formula & space group & functional & magnetic moment [μB per atom] \\
\hline
Mg2MnAl3 & Cmcm & r²SCAN & 0.00 \\
NaFeF3 & Cmcm & r²SCAN+U & 0.00 \\
Bi2CoO3(SO4) & Pbcm & r²SCAN+U+rVV10 & 0.00 \\
Rb$_{2}$TcI$_{4}$Br$_{2}$ & #139 & r²SCAN+rVV10 & 0.00 \\
NiRuSe$_{4}$ & #14 & r²SCAN & 0.00 \\
Ce$_{3}$Si$_{2}$S$_{8}$I & #15 & r²SCAN & 0.14 \\
TiPt & #11 & r²SCAN & 0.00 \\
K$_{2}$Co$_{3}$F$_{8}$ & #12 & r²SCAN+U & 0.69 \\
BiMnSn$_{2}$Te$_{5}$ & #4 & r²SCAN+rVV10 & 0.00 \\
UCo$_{6}$Ge$_{6}$ & #191 & r²SCAN & 0.22 \\
Ti$_{2}$NiRh$_{2}$CuAl$_{2}$ & #115 & r²SCAN & 0.00 \\
BaVMo2O8 & P-3m1 & r²SCAN+U & 0.25 \\
Rb$_{2}$PuBr$_{6}$ & #14 & r²SCAN+U & 0.00 \\
AgPd2F6 & P42/mnm & r²SCAN & 0.00 \\
FePt$_{5}$Ga$_{2}$ & #65 & r²SCAN & 0.00 \\
MnPt$_{2}$Zn$_{8}$ & #71 & r²SCAN & 0.00 \\